Simulation summary

Formula & Space group & Functional & Result \\
\hline
Sn4SSe3 & C2/m & DFT-PBEsol & formation energy from the elements -0.45 eV/atom \\
orthorhombic Hg3MgSe3Te & Amm2 & DFT (LDA) & atomic volume 29.5 Å³/atom \\